Calculated properties

Calculations on Ti_Al at the Σ3 (112)[1-10] STGB in CsCl-type NiAl (Al-site substitution at the loosest site, GB area per solute 0.80 nm²) with DFT (r2SCAN) (remark: not checked against measurements) yield a segregation energy from substitutional solution in the NiAl bulk (negative when the solute is bound) of 0.05 eV.